Calculations on orthorhombic CuIn3La4 [Pmm2] (uniaxial strain ∥ [010]: +1%) with HSE06 hybrid DFT yield a DOS within ~0.2 eV of EF of 0.692 states/eV per atom, an energy relative to the unstrained structure of 0.367 meV/atom and a stress along the uniaxial loading direction (positive for tension) of 0.287 GPa.